Simulation summary

With rev-vdW-DF2, we obtain for the band of the C-C stretch of CH3 bonded to C (mixed with the rock of CH3 bonded to C; N-C stretch of CH3 bonded to N; the higher in wavenumber of 2 such; one mode per cell) at the reacting site after the step Hf(NEtMe)4 → Hf(NEtMe)3* + NEtMe* on β-Si₃N₄(0001) with no adsorbed species (cell area 1.5 nm²) (remark: the product may have lower forms) a mean length of the stretching bonds of 1.524 Å.
With transition-state theory on rev-vdW-DF2//r²SCAN+rVV10, we obtain for HfCl4 adsorbed on a full inhibitor layer of CF3COOH (bound by CF3COOH → C2O2F3* + ½ H2; 6.1 per nm²), less one molecule per cell, on bare Cu(111) surface (1.48 nm² surface unit cell, gas-phase pressure of 10 Pa) (remark: not checked against measurements; it binds more strongly between the inhibitors; rates may be too high at low temperature; with estimated vibrations) a log10 of the equilibrium fractional coverage by the intact molecule, ignoring reactions (250 °C) of -8.8.
With LC-ωPBE-D3(BJ)/SMD//B3LYP-D4, we obtain for the aqueous-phase oxidation of SiH₂(OH)-Ge(SiH₃)₃ (a model cluster for SiGe) with H₂O₂ at the Si-Ge bond (stepwise oxidative pathway, 1 M etchant, 3 added explicit waters) (remark: this method missed its lab check; ωB97M-V's barriers for Ge and SiGe are far above those from measured etch rates) a Gibbs energy barrier at 25 °C (largest rise from the reactants or any minimum reached first) of 117.1 kJ/mol and a log10 of the Eyring rate per bond in s⁻¹ (25 °C, 1 mol/L of etchant) of -7.7.
With r²SCAN+rVV10, we obtain for an inhibitor layer of 1,3-diisopropylimidazol-2-ylidene (bound by IiPr → C9H15N2* + ½ H2) on bare W(110) surface (1.48 nm² supercell, coverage of 0.7 molecules/nm²) a mean length of the N-W bonds to the surface of 2.12 Å, a mean length of the C-W bonds to the surface of 2.37 Å, a mean Bader charge of a molecule's largest adsorbed fragment of -1.69 e and a change in the cell's dipole moment from the uninhibited surface (positive if its positive end points outward) of 1.02 e Å.
Calculations on the gas-phase reaction SnH3(NiPr2) → SnH3(NHiPr) + propene with transition-state theory on ωB97M-V//PBE0-D3(BJ) (remark: not checked against measurements) yield a log10 of the high-pressure rate constant in s⁻¹ (200 °C) of -15.4, a log10 of the high-pressure rate constant in s⁻¹ (300 °C) of -10.3 and a log10 of the high-pressure rate constant in s⁻¹ (400 °C) of -6.7.
With HSE06 on r²SCAN geometries, we obtain for a Ga atom (bonded to 4 O at 1.80 to 1.88 Å) in melt-quenched amorphous InGaZnO₄ (quench rate 270 K/ps) (quenched structure 2, no defects) (remark: such values missed their lab check; a learned potential made the glass) a quadrupole coupling C_Q of ⁷¹Ga of 14.5 MHz.
Calculations on the reaction PH3(g) → PH2* + H* (dissociative adsorption; PH2 goes to the Ga rest atom and H to the Ga adatom) at an adatom and the nearest rest atom (bare Ga and bare Ga) on GaN(0001)-(2×2)-Ga_ad, clean surface (1.05 nm² surface cell) with transition-state theory on HSE06-D3(BJ)//r²SCAN+rVV10 (remark: r2SCAN+rVV10 missed its lab check on barriers) yield a log10 of the rate constant of crossing the barrier in s⁻¹ (from the adsorbed state, 700 °C) of 9.5, a log10 of the rate constant of crossing the barrier in s⁻¹ (from the adsorbed state, 900 °C) of 10.1 and a log10 of the rate constant of crossing the barrier in s⁻¹ (from the adsorbed state, 1100 °C) of 10.5.
With DFT-r2SCAN, we obtain for an O atom (bonded to 3 In; to 4 In without the defect; 2.93 Å from the defect) at an O vacancy holding one H (charge +1; as H on metal; the missing O was bonded to 3 In; nearest metals In at 2.0 Å, In at 2.3 Å, In at 2.4 Å, In at 3.1 Å and In at 3.6 Å) in amorphous mixed oxide of indium, gallium and zinc in the atomic proportions 10:1:1 (remark: not checked against measurements; a learned potential made the glass; without the cell's charged background, about 0.2 eV higher per unit of positive charge; with the core hole its sign may differ) an initial-state O 1s binding-energy shift (relative to its element's mean in the defect-free film) of -0.40 eV and an initial-state O 1s binding-energy shift (relative to the same atom without the defect) of -0.14 eV.
With DFT-r2SCAN, we obtain for a Pt(111)/amorphous Al₂O₃/Pt(111) MIM structure (remark: one small model of the interface) a number of Bader electrons gained by the electrode per interface area of 1.00 per nm².
With PBEsol + Boltzmann transport with a constant mean free path, we obtain for CsCl-type nickel monoaluminide (structure optimized with r2SCAN) (remark: the same calculation in r2SCAN missed its lab check) an apparent carrier density from the size of the mean Hall coefficient at 295 K of 10.8 ×10²² cm⁻³ and a Hall mobility at 295 K per nm of mean free path of 0.800 cm²/(V s).
Calculations on SiClI₃(ads) → SiI₃(ads) + Cl(ads) on Si-terminated CoSi₂(111) with r²SCAN+rVV10//rev-vdW-DF2 (remark: not checked against measurements) yield a reaction energy (each species adsorbed separately) of -1.25 eV.
With LAK, we obtain for orthorhombic ZrMoSi in Pnma (structure optimized with r2SCAN, axes chosen so that c > a > b) a ballistic conductance per area (across the (001) plane) of 0.339 ×10¹⁵ S/m², a ballistic conductance per area (across the (100) plane) of 0.376 ×10¹⁵ S/m², a ballistic conductance per area (across the (010) plane) of 0.289 ×10¹⁵ S/m², a ballistic conductance per area (across the (110) plane) of 0.302 ×10¹⁵ S/m², a ballistic conductance per area (across the (101) plane) of 0.358 ×10¹⁵ S/m² and a ballistic conductance per area (across the (011) plane) of 0.290 ×10¹⁵ S/m².
With DFT (LDA), we obtain for tetragonal (P42/nmc) HfO2 with Ti on 12.5% of the cation sites (clamped to the polar phase's (001) plane at +2% biaxial strain, in its own lowest orientation, one quasi-random Hf28Ti4O64 cell) (remark: the same calculation in r2SCAN+rVV10 missed its lab check; the tetragonal cell is distorted, and is tetragonal only on average) a mean static permittivity (at fixed strain) of 32.0, a static permittivity normal to the film (at fixed strain, with its fourfold axis in the film's plane) of 37.3, a lowest principal static permittivity (at fixed strain) of 19.3, a middle principal static permittivity (at fixed strain) of 37.3 and a highest principal static permittivity (at fixed strain) of 39.3.
Calculations on the reaction Si2H6* → 2 SiH3* on Ru(0001) precovered with 5.9 O per nm² (1.02 nm² cell) with harmonic transition-state theory on r²SCAN+rVV10//rev-vdW-DF2 (remark: the same calculation in rev-vdW-DF2 missed its lab check on clean surfaces' barriers) yield a log10 of the backward rate constant in s⁻¹ (300 °C, per site at unit coverages) of 6.8 and a log10 of the reaction probability per collision from the gas (300 °C, if the layer doesn't block it) of 0.0.
With LAK on r²SCAN geometries, we obtain for a Ga atom (bonded to 5 O; 3.67 Å from the defect) at an O vacancy (charge +2; the missing O was bonded to 2 In and 2 Zn; nearest metals Zn at 2.3 Å, In at 2.5 Å, Zn at 2.6 Å, In at 3.1 Å and In at 3.3 Å) in amorphous In-Ga-Zn oxide (In:Ga:Zn = 4:2:3) (remark: such values missed their lab check; a learned potential made the glass) a quadrupole coupling C_Q of ⁷¹Ga of 15.8 MHz.
Calculations on orthorhombic Sc₃RuC₄ in Immm (r²SCAN geometry, a < b < c setting) with PBEsol + Boltzmann transport with a constant mean free path (remark: not checked against measurements; the lattice has imaginary phonons at 295 K in one or more functionals) yield a transverse orbital magnetoresistance Δρ/ρ (averaged over three axes, with field times mean free path at 100 T nm) of 2.1 %, a transverse orbital magnetoresistance Δρ/ρ (averaged over three axes, with field times mean free path at 1000 T nm) of 50 %, a longitudinal orbital magnetoresistance Δρ/ρ (averaged over three axes, with field times mean free path at 100 T nm) of 0.88 % and a longitudinal orbital magnetoresistance Δρ/ρ (averaged over three axes, with field times mean free path at 1000 T nm) of 12 %.